First-principles data

Q: What does RPBE give for Ti diffusion along the Σ11 (332)[1-10] symmetric tilt grain boundary in bcc Mo (remark: the same calculation in r2SCAN missed its lab check)?
A: The Ti–V pair migration energy along [1-10] (Mo sites) is 1.77 eV, the Ti–V pair migration energy along [11-3] (Mo sites) is 1.50 eV, the diffusion barrier of the Ti interstitial or interstitialcy along [1-10] is 1.02 eV and the diffusion barrier of the Ti interstitial or interstitialcy along [11-3] is 0.64 eV.